First-principles data

crystal & symmetry & case & theory & remark & result \\
\hline
amorphous HfO$_2$ on an amorphous In$_2$O$_3$ substrate & - & added S atom (bonded to 1 O at 1.64 Å, 1 In at 2.69 Å and 2 Hf at 2.71 to 2.74 Å; 2.6 Å into the amorphous HfO2 from the interface) at an O vacancy with added S (charge +2; 2.6 Å into the amorphous HfO2 from the interface) in a stack & HSE & one small model of the interface; includes a wider rearrangement of the stack & ground-state IAO charge of S 0.18 e \\
VSi$_2$ & P6$_2$22 & C40-type structure, fully relaxed shear deformation in the (0001)[$\bar{1}$2$\bar{1}$0] system & r²SCAN & this method missed its lab check & ideal shear strength (first maximum of the true stress) 23.9 GPa; ratio of ideal shear strength to shear modulus 0.164 \\